With r²SCAN+rVV10, we obtain for a free-standing (001) film of 6 cation layers cut from anatase (I41/amd) TiO2 (2×2 cell, with 3 × (O replaced by 2 F) on each face per 57 Å² cell) (remark: not checked against measurements; these methods wrongly put other TiO2 phases below rutile) an energy relative to the bulk rutile (P42/mnm) phase and free HF and H2O at 0 K of -105.6 meV per cation and an energy of the crystal that it was cut from relative to the bulk rutile (P42/mnm) phase of -4.3 meV per cation.